r2SCAN meta-GGA predicts that ScZr₃N₄ (space group #221) (face: (5 1 1)) has a weighted surface energy of the Wulff shape of 1.54 J/m^2, a surface area fraction of the dominant form on the equilibrium crystal shape of 100 %, a flatness of the Wulff polyhedron of 1, an elongation of the Wulff shape of 1, an ECS sphericity of 0.81 and a 5 nm particle formation energy of -1.854 eV/atom.
r²SCAN+rVV10 predicts that Lu₂Y₅N₆F₂ (space group #166) has a weighted surface energy of the Wulff shape of 0.68 J/m^2, a surface area fraction of the dominant form on the equilibrium crystal shape of 68 %, a flatness of the Wulff polyhedron of 4.52, an elongation of the Wulff shape of 1, an ECS sphericity of 0.61 and a 5 nm particle formation energy of -2.336 eV/atom.
r²SCAN+rVV10 gives RaGe₃ (space group #194) a weighted surface energy of the Wulff shape of 0.58 J/m^2, a surface area fraction of the dominant form on the equilibrium crystal shape of 42 %, a flatness of the Wulff polyhedron of 1.32, an elongation of the Wulff shape of 1, an ECS sphericity of 0.94 and a 5 nm particle formation energy of -0.220 eV/atom.
r2SCAN meta-GGA predicts that hexagonal zirconium(II) oxide has a weighted surface energy of the Wulff shape of 1.72 J/m^2, a surface area fraction of the dominant form on the equilibrium crystal shape of 58 %, a flatness of the Wulff polyhedron of 1.13, an elongation of the Wulff shape of 1, an ECS sphericity of 0.93 and a 5 nm particle formation energy of -2.727 eV/atom.
r2SCAN meta-GGA predicts that TiGa₂Ge (space group #139) has a weighted surface energy of the Wulff shape of 0.55 J/m^2, a surface area fraction of the dominant form on the equilibrium crystal shape of 92 %, a flatness of the Wulff polyhedron of 1, an elongation of the Wulff shape of 1, an ECS sphericity of 0.87 and a 5 nm particle formation energy of -0.206 eV/atom.
r²SCAN+U predicts that Na₃CuF₆ (space group #206) (remark: with most of the surface rearranged) has a weighted surface energy of the Wulff shape of 0.54 J/m^2, a flatness of the Wulff polyhedron of 1, an elongation of the Wulff shape of 1, an ECS sphericity of 0.95 and a 5 nm particle formation energy of -2.423 eV/atom.
r2SCAN meta-GGA predicts that Bi2O3 (space group P-421c) has a weighted surface energy of the Wulff shape of 0.38 J/m^2, a surface area fraction of the dominant form on the equilibrium crystal shape of 57 %, a flatness of the Wulff polyhedron of 1.11, an elongation of the Wulff shape of 1, an ECS sphericity of 0.93 and a 5 nm particle formation energy of -1.222 eV/atom.
r2SCAN meta-GGA predicts that Ru₁₀Ir₁₇ (space group #216) has a weighted surface energy of the Wulff shape of 2.55 J/m^2, a flatness of the Wulff polyhedron of 1, an elongation of the Wulff shape of 1 and a 5 nm particle formation energy of 0.283 eV/atom.
r2SCAN meta-GGA gives CsTa26Nb4S4 (space group P4/mmm) a weighted surface energy of the Wulff shape of 0.63 J/m^2, a surface area fraction of the dominant form on the equilibrium crystal shape of 80 %, a flatness of the Wulff polyhedron of 7.21, an elongation of the Wulff shape of 1, an ECS sphericity of 0.52 and a 5 nm particle formation energy of -0.126 eV/atom.
r2SCAN meta-GGA gives potassium metaniobate (KNbO₃) (space group #2) a weighted surface energy of the Wulff shape of 0.41 J/m^2, a surface area fraction of the dominant form on the equilibrium crystal shape of 25 %, a flatness of the Wulff polyhedron of 1.11, an elongation of the Wulff shape of 1.85, an ECS sphericity of 0.86 and a 5 nm particle formation energy of -2.680 eV/atom.
r2SCAN meta-GGA gives LiHf₄Ta₁₄Re₁₆Bi₄ (space group #123) a weighted surface energy of the Wulff shape of 0.61 J/m^2, a surface area fraction of the dominant form on the equilibrium crystal shape of 84 %, a flatness of the Wulff polyhedron of 9.7, an elongation of the Wulff shape of 1 and an ECS sphericity of 0.44.
r2SCAN meta-GGA predicts that Zr₄SnTa₂O₁₄ (space group #15) has a weighted surface energy of the Wulff shape of 0.81 J/m^2, a surface area fraction of the dominant form on the equilibrium crystal shape of 50 %, a flatness of the Wulff polyhedron of 2.37, an elongation of the Wulff shape of 1.03, an ECS sphericity of 0.81 and a 5 nm particle formation energy of -3.201 eV/atom.
r2SCAN meta-GGA gives Hf₃O₅F₂ (space group #2) a weighted surface energy of the Wulff shape of 0.90 J/m^2, a surface area fraction of the dominant form on the equilibrium crystal shape of 30 %, a flatness of the Wulff polyhedron of 1.18, an elongation of the Wulff shape of 1.04, an ECS sphericity of 0.90 and a 5 nm particle formation energy of -3.736 eV/atom.
r2SCAN meta-GGA gives Ta2Ni23CuIn4Te4 (space group Amm2) a weighted surface energy of the Wulff shape of 0.62 J/m^2, a surface area fraction of the dominant form on the equilibrium crystal shape of 73 %, a flatness of the Wulff polyhedron of 5.82, an elongation of the Wulff shape of 1.02, an ECS sphericity of 0.58 and a 5 nm particle formation energy of -0.056 eV/atom.
r2SCAN meta-GGA predicts that V₅Re₄S (space group #63) has a weighted surface energy of the Wulff shape of 2.18 J/m^2, a surface area fraction of the dominant form on the equilibrium crystal shape of 49 %, a flatness of the Wulff polyhedron of 2.11, an elongation of the Wulff shape of 1.05, an ECS sphericity of 0.82 and a 5 nm particle formation energy of -0.223 eV/atom.
r²SCAN+U predicts that La₂WO₆ (space group #14) has a weighted surface energy of the Wulff shape of 0.85 J/m^2, a surface area fraction of the dominant form on the equilibrium crystal shape of 16 %, a flatness of the Wulff polyhedron of 1.11, an elongation of the Wulff shape of 1.05, an ECS sphericity of 0.94 and a 5 nm particle formation energy of -3.182 eV/atom.